| compound | system | method | remark | ΔH_298 with respect to the isolated reactants [kJ mol⁻¹] |
|---|---|---|---|---|
| product complex of the gas-phase protolysis Mo(CH2CHCH2)Cp(CO)2 + CH3OH → Mo(CH3O)Cp(CO)2 + CH3CHCH2 | spin-zero state | r2SCAN-D4//ωB97X-D3(BJ) | not checked against measurements | -2.4 |